DFT results

Task: estimate the r2SCAN result for the Ag(Y) (q = 0) defect (site 1 of 2) in Y3AgGa12 (P4/mmm) (32-atom supercell, elemental reference states).
Answer: formation energy 3.5 eV

Task: estimate the MACE-MPA-0 (machine-learned potential) result for SrLiBiTe3 (P21/m).
Answer: volume 34 Å³/atom